crystal, case, method, remark, result
CH3CH2OH* → CH3CHOH* + H* on Ir(111) already carrying 7.8 × 10¹⁴ Cl adatoms/cm², A = 1.03 nm², harmonic transition-state theory on r²SCAN+rVV10//rev-vdW-DF2, "the same calculation in rev-vdW-DF2 missed its lab check on clean surfaces' barriers; the layer rearranges into a higher form than its reference, and a lower one may exist; the search may have missed a lower arrangement of the layer; the barrier may be too low, as DFT didn't follow the whole path", log10(kf/s⁻¹) at 200 °C 1.9; log10(kf/s⁻¹) at 300 °C 3.8; log10(kf/s⁻¹) at 400 °C 5.1
Mo(CO)6* → Mo(CO)5* + CO* on Mo(321), -, harmonic transition-state theory on r²SCAN+rVV10//rev-vdW-DF2, the same calculation in rev-vdW-DF2 missed its lab check on barriers, log10(kf/s⁻¹) at 200 °C 12.7; log10(kf/s⁻¹) at 300 °C 12.7; log10(kf/s⁻¹) at 400 °C 12.7; log10 of the reverse reaction rate per site in s⁻¹ at unit coverages and 300 °C 1.6
reaction Ru(chd)(CO)3* → Ru(CO)3* + chd* on Ru(10-15) precovered with 11.8 H per nm², "1.69 nm² cell, chd: 1,3-cyclohexadiene", harmonic transition-state theory on r²SCAN+rVV10//rev-vdW-DF2, "the same calculation in rev-vdW-DF2 missed its lab check on clean surfaces' barriers; an adsorbed state may be short-lived; DFT didn't follow the whole path; may be too fast, as any rise to the separated fragments isn't counted", log10(kf/s⁻¹) at 200 °C 2.7; log10(kf/s⁻¹) at 300 °C 4.9; log10(kf/s⁻¹) at 400 °C 6.5
H2* dissociation to 2 H* on Rh(111) pre-covered with 11.9 F atoms/nm², A = 1.01 nm², harmonic transition-state theory on rev-vdW-DF2, this method missed its lab check on clean surfaces' barriers; the saddle has no imaginary mode on a rigid slab; the saddle is mainly another motion than the bond's breaking, "log10(kf/s⁻¹) at 200 °C 5.8; log10(kf/s⁻¹) at 300 °C 7.0; log10(kf/s⁻¹) at 400 °C 7.8; log10 of the reverse reaction rate per site in s⁻¹ at unit coverages and 300 °C 12.9; common logarithm of the reaction probability per surface collision from the gas phase at 300 °C, layer blocking not included -5.4"